PBEsol+SOC predicts that Ag₃Cd (#221) (lattice fixed to that of Ag₃In) (remark: without LO-TO splitting) has a highest zone-center phonon frequency of 153 cm⁻¹.